{"compound": "SrYMg2", "space_group": "P4/mmm", "method": "r²SCAN", "permittivity at 633 nm (ε1)": -3.2, "permittivity at 633 nm (ε2)": 11}
{"compound": "Mg2PdSn", "space_group": "P6_3/mmc", "method": "r²SCAN", "permittivity at 633 nm (ε1)": -2.0, "permittivity at 633 nm (ε2)": 27}
{"compound": "ScCoIrAl", "space_group": "F-43m", "method": "r²SCAN", "permittivity at 633 nm (ε1)": 0.73, "permittivity at 633 nm (ε2)": 13}
{"compound": "Pt6AuAl", "space_group": "P4/mmm", "method": "r²SCAN", "permittivity at 633 nm (ε1)": -10, "permittivity at 633 nm (ε2)": 24}
{"compound": "La5Si2B8", "space_group": "P4/mbm", "method": "r²SCAN", "permittivity at 633 nm (ε1)": 6.0, "permittivity at 633 nm (ε2)": 14}
{"compound": "Sc2Ni2Cu", "space_group": "P4/mbm", "method": "r²SCAN", "permittivity at 633 nm (ε1)": -5.5, "permittivity at 633 nm (ε2)": 21}
{"compound": "Hf6CuP2", "space_group": "P-62m", "method": "r²SCAN", "permittivity at 633 nm (ε1)": 3.7, "permittivity at 633 nm (ε2)": 23}
{"compound": "ScAgAu2Al2", "space_group": "P-3m1", "method": "r²SCAN", "permittivity at 633 nm (ε1)": -6.2, "permittivity at 633 nm (ε2)": 17}
{"compound": "AgAl2", "space_group": "P-3m1", "method": "r²SCAN", "permittivity at 633 nm (ε1)": -27, "permittivity at 633 nm (ε2)": 26}
{"compound": "Ag3SnTe4", "space_group": "I-42m", "method": "r2SCAN+rVV10", "permittivity at 633 nm (ε1)": 3.4, "permittivity at 633 nm (ε2)": 4.9}
{"compound": "Nb4InC2O", "space_group": "P-6m2", "method": "r²SCAN", "permittivity at 633 nm (ε1)": -0.09, "permittivity at 633 nm (ε2)": 18}
{"compound": "Y2Pt4ZnSn3", "space_group": "P-4m2", "method": "r²SCAN", "permittivity at 633 nm (ε1)": -3.6, "permittivity at 633 nm (ε2)": 11}